Simulation summary

Compound & Space group & Case & Method & Remark & Energy of formation [eV/atom] & experiment \\
\hline
CaAg₂Ge₂ & I4/mmm & - & DFT (PBEsol) & - & -0.35 & - \\
BaAg₂ & P6/mmm & - & r2SCAN meta-GGA & - & -0.30 & - \\
SrPd2Al & Pmmn & - & r2SCAN meta-GGA & - & -0.79 & - \\
NbPtSi & Pnma & - & r2SCAN meta-GGA & - & -0.86 & - \\
RhBiS & P2₁3 & - & DFT (PBEsol) & - & -0.48 & - \\
NaLiPbGeBr6 & R3 & - & PBEsol+D3 & doubtful: it includes the strain energy of another functional's geometry & -1.33 & - \\
TaCoNiSi₃ & R3m & - & r2SCAN meta-GGA & - & -0.42 & - \\
ZrHfCrSe & Pmma & 2 + 2 superlattice & DFT (PBEsol) & - & -0.34 & - \\
CrMnAs2 & Pmn21 & - & SevenNet-0 (machine-learned potential) & - & -0.29 & - \\
CoNi3Ge2 & P4mm & - & PET-OMat-S (machine-learned potential) & - & -0.21 & - \\
SrCaAgMg & P1̄ & 2/2 superlattice & PET-MAD-S 1.6 (machine-learned potential) & doubtful: it relaxed to a cell whose proportions differ from the given one's by over 8% & -0.15 & - \\
FrKAgAuTe₂ & P3̄m1 & 2/2 superlattice & r2SCAN meta-GGA & - & -0.76 & - \\
VCrN & P3̄1m & 2/2 superlattice & r2SCAN+rVV10 & - & -0.72 & - \\
Ta₂Pd & I4/mcm & - & DFT-LDA & - & -0.11 & - \\
NbVCrAl & Ama2 & - & SevenNet-0 (machine-learned potential) & - & -0.15 & - \\
CaMg₂Se₃ & P3̄m1 & - & r2SCAN meta-GGA & - & -1.73 & - \\
EuAgAs & P63/mmc & - & r2SCAN meta-GGA & doubtful: it includes the strain energy of another functional's geometry & -0.92 & - \\
ZrTiPt₂Ni₂Cd₂ & P4̄m2 & 2/2 superlattice & DFT (PBEsol) & - & -0.46 & - \\
SrNiS₃ & P6₃/mmc & - & r2SCAN+rVV10 & - & -1.11 & - \\
niobium hemicarbide & P3̄m1 & - & PBEsol+D3(BJ)-ATM & - & -0.54 & Nb2C (hexagonal): formation enthalpy = -186.2 kJ/mol, or -0.6433 eV/atom (298 K) \\
KRbTiCl₅ & Pmmm & 1/1 superlattice & DFT (PBEsol) & - & -1.87 & - \\
AgPSe & Pnma & - & HSE06 hybrid DFT & doubtful: it includes the strain energy of another functional's geometry & -0.10 & - \\
ZnWN₂ & P6₃mc & - & PET-OMat-S (machine-learned potential) & - & -0.35 & - \\
BaEuZn₄Si₃Ge & Amm2 & 1/1 superlattice & HSE06 hybrid DFT & - & -0.35 & - \\